Computed values

With RPBE, we obtain for the As(N)-V(N) associate in theta-tantalum mononitride (at the global minimum of its migration energy profile) (remark: a doubtful electronic state; not checked against measurements) a local moment of the impurity atom of 0.0 μ_B and a change in total magnetic moment due to the defect of 0.0 μ_B.
Calculations on the Sc(Hf)-V(O) associate in monoclinic hafnia (3-fold Hf-coordinated O site, mean distance 2.08 Å, total magnetic moment 0 μB for q = +1 and 1 μB for q = 0, metastable configuration for q = 0) with DD-r2SCAN (remark: the host also self-traps holes; such values missed their lab check) yield an emission bandwidth at 0 K for hole capture by a center of charge 0 of 0.54 eV.
With r2SCAN, we obtain for the Si(Hf)-Ti(Hf) associate in zircon-type hafnium orthosilicate (lowest formation energy configuration for each q) (remark: not checked against measurements) a relaxation volume ΔV_rel of the +1 charge state, Fermi energy at the valence band edge of -16.7 Å^3 and a defect relaxation volume in charge state +1 at EF = E_CBM of -12.7 Å^3.
With HSE06, we obtain for the Zn(Cu)-V(O) associate in cuprite (copper(I) oxide) (lowest formation energy configuration for each q) (remark: not checked against measurements) a (+1/0) donor level above the valence band of 1.38 eV, a pressure dependence of the (+1/0) level above EV, d(ET − EV)/dP of 13 meV/GPa and a d(EC − ET)/dp, +1/0 level of 11 meV/GPa.
With r2SCAN, we obtain for the P(N)-F(i) associate in α-gallium(III) nitride (charge +1, Cs symmetry, local vibrational mode: the highest of 4, shared by the defect's F and P) (remark: may lie within the host's longitudinal optical band) a harmonic vibrational wavenumber of 775 cm-1.
Calculations on a Zr atom (in C12H33N4Zr; bonded to 4 N, and to O of the surface) of reacted Zr(NEtMe)4 (turned into C12H33N4Zr (with H from the slab, on O)) on amorphous Al2O3 with 7.2 OH per nm² (coverage 0.45 per nm²) with PBEsol ΔSCF on r2SCAN+rVV10 geometries (remark: its lab check passed, but had no case like this; one small patch, and a learned potential made the glass; the surface is metastable, as it has a lower form; its calibration, in a metal, may not carry over; other products may be lower; less sure for a transition metal in a compound) yield a BE(Zr 3d5/2) relative to E_vac of the surface prior to adsorption (single-line experimental calibration) of 185.40 eV.
Calculations on an O atom (bonded to 4 Hf at 2.11 to 2.59 Å; 4.5 Å from the defect's centre; 3.4 Å into the amorphous HfO2 from the other interface) at an O vacancy (charge +1; spin moment 1 μB; 4.1 Å into the amorphous HfO2 from the interface) in a stack of amorphous HfO2 on amorphous Al2O3 with HSE06 ΔSCF (remark: atoms' shifts narrowly missed their lab check; one small model of the interface; the mean of any spin-split line; includes a wider rearrangement of the stack) yield an O 1s CLS vs. the same atom with the defect absent of 0.23 eV.
Calculations on interstitial Ir in amorphous WO3 (most stable site in each amorphous cell, cell-averaged) with HSE06 on r2SCAN geometries (remark: not checked against measurements; a learned potential made the glass; charge or spin leaves the guest in some cells; an electronic state is unsure) yield a (+2/+1) double donor level above the valence band of 3.30 eV.
Calculations on an O atom (bonded to 1 Ga and 2 Zn; 3.78 Å from the defect) at interstitial H (charge -1; as a hydroxyl; nearest metals Zn at 2.6 Å, Zn at 2.7 Å, In at 3.0 Å, Ga at 3.5 Å and In at 3.8 Å) in amorphous InGaZnO4 of low density (4.75 g/cm³) with LAK on r2SCAN geometries (remark: such values missed their lab check; a learned potential made the glass; the structure isn't a minimum in HSE06; metals trap two of the electrons, and in HSE06 such forms are almost never as stable as charge +1; includes a lasting rearrangement of the glass) yield a nuclear quadrupole coupling constant C_Q of ¹⁷O of 4.41 MHz.
With r2SCAN, we obtain for interstitial H in non-crystalline In-Nb oxide of metal ratio In:Nb = 5:1 (charge q = -1, H threefold coordinated to In at 1.84, 2.09 and 2.15 Å, with its closest O 2.38 Å away) (remark: a learned potential made the glass; this method's wavenumbers just missed their lab check) a wavenumber of the stiffest harmonic H mode of 1548 cm-1 and a Bader net charge on hydrogen of -0.46 e.
With r2SCAN on r2SCAN+rVV10 geometries, we obtain for a C atom (bonded to 3 H and C; one of 4 alike) of intact adsorbed SiH2(NEt2)2 on clean Cu(111) (θ = 0.67 nm⁻²) (remark: the hole is probably overscreened in this small cell; a charge-transfer final state, so the main line may lie higher) a Bader charge of C with the core hole (hole charge included) of -1.08 e and a number of electrons gained by the adsorbate on core-hole formation from Bader analysis, which overestimates the charge transfer of 0.41.
Calculations on the Ge(Si)-Na(i) associate in alpha-quartz silicon dioxide (P3221) (μ_tot(q = +1) = 0 μB, μ_tot(q = 0) = 1 μB, q = +1 in a metastable atomic configuration) with r2SCAN (remark: one charge is never the lowest (negative U); one vibration describes it poorly; such values missed their lab check) yield a HR factor, q = +1, starting at the q = 0 geometry of 120, an effective phonon energy ħΩ in charge state +1, along the +1/0 configuration coordinate of 21 meV, an effective phonon energy ħΩ in charge state 0, along the +1/0 configuration coordinate of 27 meV and an emission bandwidth at 0 K for hole capture by a center of charge 0 of 0.63 eV.
With harmonic transition-state theory on optB88-vdW//rev-vdW-DF2, we obtain for the reaction MoCp(CO)2(NO)* → Mo(CO)2(NO)* + (Cp)* on Mo(321) precovered with 10.8 H per nm² (supercell area of 1.67 nm²) (remark: the same calculation in rev-vdW-DF2 missed its lab check on clean surfaces' barriers; the barrier may be far too high, as the path may not begin at the reactant's lowest pose; only an estimate, as no saddle converged; may be too fast, as any rise to the separated fragments isn't counted) a base-10 logarithm of the reaction probability per incident gas molecule at 300 °C, if not blocked by the layer of 0.0.
Calculations on S trapped at a vacancy of Al in AuAl2 (Fm-3m) (S next to 4 Au and 6 Al) with r2SCAN yield a ħω_min of the three S normal modes (frozen host) of 21 meV, a S LVM energy (middle of 3 modes, fixed host) of 21 meV and a ħω_max of the three S modes (fixed host) of 21 meV.
With optB88-vdW on rev-vdW-DF2 geometries, we obtain for an ordered monolayer of the sulfonic acid C4H10O3S (R-SO3H → RSO3* + H*, R = butyl, H* on a surface anion) on unpassivated (110) face of rutile-structured SnO2 (surface density 4.66 molecules per nm², 2 in each cell) (remark: this kind of calculation missed its lab check; sensitive to the slab's thickness; such changes were mostly too negative; not every molecule is bonded to the surface) a work function shift ΔΦ on coating (vacuum-level step, excluding band bending) of -0.64 eV.
Calculations on interstitial Ca in amorphous LaAlO3 (EF at midgap) with PBEsol on r2SCAN geometries (remark: not checked against measurements; a learned potential made the glass) yield a stable charge state q of 2 e.
With harmonic transition-state theory on r2SCAN+rVV10//rev-vdW-DF2, we obtain for the reaction Ir(EtCp)(cod)* → Ir(cod)* + (EtCp)* on Ir(211) precovered with 7.7 NH per nm² (1.82 nm² cell, cod: 1,5-cyclooctadiene) (remark: the same calculation in rev-vdW-DF2 missed its lab check on clean surfaces' barriers; an adsorbed state may be short-lived; the saddle has no imaginary mode on a rigid slab; DFT didn't follow the whole path; may be too fast, as any rise to the separated fragments isn't counted) a log10 of the rate constant of the forward reaction in s⁻¹ at 200 °C of 0.9, a log10 of the rate constant of the forward reaction in s⁻¹ at 300 °C of 3.0 and a log10 of the rate constant of the forward reaction in s⁻¹ at 400 °C of 4.5.
Calculations on the reaction O-H* + WF6 → O-WF5* + HF (first ligand exchange) on OH/H-terminated AlN(10-10), with one OH per surface Al and one H per surface N (0.93 nm² supercell) with RPBE//r2SCAN+rVV10 (remark: not checked against measurements) yield a ΔE_rxn from the separated reactants to the separated products of 0.19 eV, an energy of the adsorbed products relative to the separated reactants, before desorption of -0.02 eV and a ΔE_des of the gaseous product of 0.21 eV.
With ωB97X-D3(BJ), we obtain for the reactant complex of the gas-phase abstraction Sc(Me-amd)3 + CH3 → Sc(CH3NC(CH2)NCH3)(Me-amd)2 + CH4 (doublet; Me-amd: N,N'-dimethylacetamidinate) a C–H distance (bond broken in the reaction) of 1.10 Å, a C-H Mayer bond order (bond broken by the reaction) of 0.94, a distance between the C and H atoms that become bonded in the reaction of 3.23 Å and a Mayer bond index of the C-H bond that the reaction creates of 0.00.
With rev-vdW-DF2//r2SCAN+rVV10, we obtain for the etch step *WOCl2 + *Cl → WOCl3(g) (the W is an adatom, and takes Cl from the terrace) on W(110) with 5.3 Cl per nm² on its terrace (1.13 nm² cell) (remark: not checked against measurements; a higher saddle may lie on the way; the saddle may be that of another motion) a reaction barrier of 0.37 eV and a reverse barrier from the adsorbed products of 0.38 eV.
With r2SCAN+rVV10, we obtain for a C atom (in C4H12N2Si; bonded to 2 H and N) of the adsorbed product of the step N-SiH(NMe2)2* + H → N-SiH(NMe2)(NMeCH2)* + H2 (earlier: SiH(NMe2)3 binds at N-H and loses NMe2 as HNMe2) on β-Si3N4(0001) slab terminated by 6.0 NH2 and 6.0 NH per square nanometer of surface (θ = 0.67 nm⁻²) (remark: the product may have lower forms) a d(C–H) of 1.08 Å, a d(C–N) of 1.38 Å and a height z (z = 0 at the top heavy atom of the adsorbate-free surface) of 2.8 Å.
With optB88-vdW//rev-vdW-DF2, we obtain for a Si3H8 surface species on the silicon termination of C54-TiSi2(111) with CH3 preadsorbed at an areal density of 10.3 nm⁻² (supercell area of 1.36 nm²) (remark: the same calculation in rev-vdW-DF2 missed its lab check on clean surfaces; the surface itself rearranges; it may split as it lands; the layer has a lower arrangement that the search missed; may include a further rebuilding of the surface) an adsorption energy (negative values indicate binding) of -0.62 eV.
With HSE06 ΔSCF on r2SCAN+rVV10 geometries, we obtain for a C atom (bonded to 3 H and N; one of 8 alike) of intact adsorbed Hf(NMe2)4 on (OH + H)/Si0.5Ge0.5(100) (Si–OH and Ge–H on each dimer, alternate sides of the row) (θ = 0.82 nm⁻²) (remark: not checked against measurements; one random arrangement of the alloy; at best metastable, as a reacted form is lower) a carbon 1s core-electron binding-energy shift relative to C bonded to 3 H and N in gaseous Hf(NMe2)4, averaged over 8 such atoms of -0.51 eV.
With optB88-vdW//rev-vdW-DF2, we obtain for the reaction Rh(EtCp)(chd)* → Rh(chd)* + (EtCp)* on Rh(111) precovered with 1.3 (EtCp) per nm² (1.57 nm² cell, chd: 1,3-cyclohexadiene) (remark: the same calculation in rev-vdW-DF2 missed its lab check on clean surfaces' barriers; the path may rise further; only an estimate, as no saddle converged) an activation energy (Ea) relative to the adsorbed reactant state of 0.56 eV.
Calculations on a Ga atom (with a share of the trapped electrons; neighbours O at 1.85, 1.92 and 1.97 Å; nearest metal Zn at 2.44 Å; 1.44 Å from the defect) at an O vacancy with one H 2.4 Å away (charge -1; as H on metal; the missing O was bonded to 3 Ga; the metals nearest to the vacant site are Ga at 1.4 Å, Zn at 2.0 Å, Ga at 2.3 Å, Zn at 3.0 Å and Ga at 3.2 Å) in amorphous multicomponent oxide with In, Ga and Zn cations in a mole ratio of 1:2:1 with r2SCAN (remark: not checked against measurements; a learned potential made the glass; metals trap two of the electrons, and in HSE06 such forms are almost never as stable as charge +1; without the cell's charged background, about 0.2 eV higher per unit of positive charge; with the core hole its sign may differ) yield an initial-state Ga 1s core-level binding energy shift relative to the Ga average in the defect-free film of -0.15 eV and a ΔEB(Ga 1s, initial state) with respect to the same site in the defect-free cell of -0.05 eV.
With RPBE//rev-vdW-DF2, we obtain for atomic O on acac-precovered Ru(10-15) (1.8 acac/nm²) (1.69 nm² cell, acac: acetylacetonate) (remark: the same calculation in rev-vdW-DF2 missed its lab check on clean surfaces; the clean surface's cell may differ in width) a change in E_ads with respect to the pristine surface (positive = less strongly bound) of -0.17 eV.
Calculations on the reaction Hf(OCH3)3* + F* + CH3OH(g) → Hf(OCH3)4* + HF(g) at a top Hf atom (originally bonded to 6 F) on HfF4 (-111) (1.78 nm² supercell) with HSE06-D3(BJ)//r2SCAN+rVV10 (remark: not checked against measurements; a state may be metastable) yield a ligand uptake energy (negative = exothermic) of 0.47 eV.
Calculations on gold interstitial migration in CuAu-type InGaAs2 (an ordered alloy, path: the lowest for long-range travel within one plane, charge +1) with r2SCAN (remark: a rival form or path lies close; not checked against measurements) yield an Em(ΔV/V0 = -1.5%, hydrostatic strain) of 0.451 eV, an Em(ΔV/V0 = +1.5%, hydrostatic strain) of 0.522 eV, a diffusion barrier at -2% equibiaxial strain in the (001) plane of 0.380 eV, a diffusion barrier at +2% equibiaxial strain in the (001) plane of 0.580 eV, a minimum hopping barrier among orientations at ε = -1%, uniaxial stress σ ∥ [100] (indices of the tetragonal cell) of 0.416 eV and a minimum hopping barrier among orientations at ε = +1%, uniaxial stress σ ∥ [100] (indices of the tetragonal cell) of 0.463 eV.
With rev-vdW-DF2, we obtain for the reaction SiH2Cl2* → SiHCl2* + H* on Si-terminated PtSi(011) (axes b < a < c) precovered with 3.8 CH2CHCH2 per nm² (supercell area of 1.58 nm²) (remark: this method missed its lab check on clean surfaces' barriers; it binds differently on the clean surface) a change in apparent activation energy relative to the clean surface, both measured from the gas phase of 0.39 eV.
Calculations on wurtzite ZnS containing 16.7 at.% magnesium relative to total cations (zero stress, one Zn40Mg8S48 special quasirandom structure (SQS)) with HSE06 (remark: not checked against measurements) yield a stiffened longitudinal acoustic velocity along c of 5.98 km s⁻¹.
With rev-vdW-DF2 with HSE06 band edges, we obtain for Cl(As) in InAl3As4 (P-43m) (ordered alloy, chemical potentials referenced to the elemental phases) (remark: not checked against measurements) a ΔHf (EF = E_VBM + Eg/2) of 0.77 eV and a favoured charge state with the Fermi energy at the middle of the band gap of 2 e.
With rev-vdW-DF2, we obtain for cleavage of SiH3N(CH3)2* into SiH2N(CH3)2* + H* on a TaSi2(10-12) slab terminated by Si and pre-covered by 3.9 N(CH3)2 per nm² (supercell area of 1.53 nm²) (remark: this method missed its lab check on clean surfaces' barriers; the layer rearranges into a higher form than its reference, and a lower one may exist; any barrier to entering the layer is left out; no saddle, as the path falls straight to the products; the top lies below the separated reactants or products) an E_max of the proposed path vs. gas-phase reactant of -0.40 eV.